Computed values

Compound & Space group & Functional & Result \\
\hline
HgZn2S2Se & R3m & PET-OMAD-S+D3(BJ) (machine-learned potential) & lowest zone-center optical phonon frequency (negative if imaginary) 22.83 cm^-1 \\
Cd$_2$MgSSe$_2$ & P$\bar{3}$m1 & DFT (LDA) & computed smallest direct gap 0.933 eV \\